{"formula": "RuY", "sg": "Pm-3m, no. 221", "xc": "DFT-HSE06", "single-crystal elastic constant C44 [GPa]": 41.28, "Poisson's ratio (Voigt–Reuss–Hill average)": 0.304, "polycrystalline P-wave velocity [km/s]": 4.856, "v_t (polycrystal) [km/s]": 2.578, "Θ_D (elastic) [K]": 319.4}
{"formula": "ZnAg2Cl4", "sg": "I-42m, no. 121", "xc": "PET-OMat-S (machine-learned potential)", "single-crystal elastic constant C44 [GPa]": 7.15, "Poisson's ratio (Voigt–Reuss–Hill average)": 0.369, "polycrystalline P-wave velocity [km/s]": 2.375, "v_t (polycrystal) [km/s]": 1.082, "Θ_D (elastic) [K]": 118.1}
{"formula": "MoTa2W3", "sg": "P-3m1", "xc": "EAM (force field)", "single-crystal elastic constant C44 [GPa]": 109.2, "Poisson's ratio (Voigt–Reuss–Hill average)": 0.303, "polycrystalline P-wave velocity [km/s]": 4.910, "v_t (polycrystal) [km/s]": 2.610, "Θ_D (elastic) [K]": 341.4}
{"formula": "Zn2AgPd", "sg": "Fm-3m, no. 225", "xc": "N12", "single-crystal elastic constant C44 [GPa]": 68.29, "Poisson's ratio (Voigt–Reuss–Hill average)": 0.398}
{"formula": "TiZrCSe", "sg": "R3m, no. 160", "xc": "PET-OMat-S (machine-learned potential)", "single-crystal elastic constant C44 [GPa]": 124.0, "Poisson's ratio (Voigt–Reuss–Hill average)": 0.210, "polycrystalline P-wave velocity [km/s]": 6.880, "v_t (polycrystal) [km/s]": 4.168, "Θ_D (elastic) [K]": 556.1}
{"formula": "AuBa2P", "sg": "Fm-3m, no. 225", "xc": "DFT-r2SCAN", "single-crystal elastic constant C44 [GPa]": 18.61, "Poisson's ratio (Voigt–Reuss–Hill average)": 0.262, "polycrystalline P-wave velocity [km/s]": 3.264, "v_t (polycrystal) [km/s]": 1.853, "Θ_D (elastic) [K]": 196.2}
{"formula": "InCu2Co", "sg": "P4/mmm, no. 123", "xc": "MACE-MPA-0 (machine-learned potential)", "single-crystal elastic constant C44 [GPa]": 74.46, "Poisson's ratio (Voigt–Reuss–Hill average)": 0.328, "polycrystalline P-wave velocity [km/s]": 4.493, "v_t (polycrystal) [km/s]": 2.274, "Θ_D (elastic) [K]": 315.8}
{"formula": "CdCaO2", "sg": "P3_121, no. 152", "xc": "MACE-MPA-0 (machine-learned potential)", "single-crystal elastic constant C44 [GPa]": 17.84, "Poisson's ratio (Voigt–Reuss–Hill average)": 0.378, "polycrystalline P-wave velocity [km/s]": 4.976, "v_t (polycrystal) [km/s]": 2.207, "Θ_D (elastic) [K]": 288.8}
{"formula": "Ag3VS3Se", "sg": "R3m", "xc": "PET-OMat-S (machine-learned potential)", "single-crystal elastic constant C44 [GPa]": 17.46, "Poisson's ratio (Voigt–Reuss–Hill average)": 0.259, "polycrystalline P-wave velocity [km/s]": 3.215, "v_t (polycrystal) [km/s]": 1.833, "Θ_D (elastic) [K]": 199.8}
{"formula": "LiGeNO", "sg": "R3m, no. 160", "xc": "PET-OMat-S (machine-learned potential)", "single-crystal elastic constant C44 [GPa]": 41.58, "Poisson's ratio (Voigt–Reuss–Hill average)": 0.218, "polycrystalline P-wave velocity [km/s]": 6.710, "v_t (polycrystal) [km/s]": 4.028, "Θ_D (elastic) [K]": 596.1}
{"formula": "Sn2NaAgCl6", "sg": "R3, no. 146", "xc": "PET-MAD-S 1.6 (machine-learned potential)", "single-crystal elastic constant C44 [GPa]": 2.90, "Poisson's ratio (Voigt–Reuss–Hill average)": 0.367, "polycrystalline P-wave velocity [km/s]": 2.026, "v_t (polycrystal) [km/s]": 0.929, "Θ_D (elastic) [K]": 101.0}
{"formula": "Ga3InAs3Sb", "sg": "P3m1, no. 156", "xc": "DFT-HSE06", "single-crystal elastic constant C44 [GPa]": 30.59, "Poisson's ratio (Voigt–Reuss–Hill average)": 0.249, "estimated Vickers hardness (empirical correlation) [GPa]": 5.509, "polycrystalline P-wave velocity [km/s]": 4.501, "v_t (polycrystal) [km/s]": 2.601, "Θ_D (elastic) [K]": 290.9}